Simulation summary

Li3MoO3F3 (R3); CHGNet 0.3.0 (machine-learned potential); mean atomic volume: 10.9 A^3/atom
AlInPd2Ba (P4/nmm); r2SCAN+rVV10; mean atomic volume: 22.5 A^3/atom
Hg7ZnSe4Te4 (P3m1); PBEsol; mean atomic volume: 30.9 A^3/atom
Pd3Co (R-3m); MEAM (force field); mean atomic volume: 13.9 A^3/atom
Bi2SrLi4 (C2/m); MACE-MPA-0 (machine-learned potential); mean atomic volume: 24.4 A^3/atom
NbBSe (R-3m); rev-vdW-DF2; mean atomic volume: 15.0 A^3/atom
Ga5Ru2Ca (C2/m); HSE06; mean atomic volume: 17.3 A^3/atom
Nb4Ti2ZrHfGe4 (Amm2); MACE-MPA-0 (machine-learned potential); mean atomic volume: 17.9 A^3/atom